DFT results

rutile (titanium dioxide), (100) slab, d_slab = 4.6 Å / DFT (PBE) / conduction band minimum below the vacuum level 4.75 eV [lab value: TiO2 (rutile, P42/mnm): electron affinity = 3.9 eV (approximate)]
(10-10) ordered Ga0.5Al0.5 surface in R-3m, d_slab = 6.7 Å / PBE+D3 / work function Φ 4.33 eV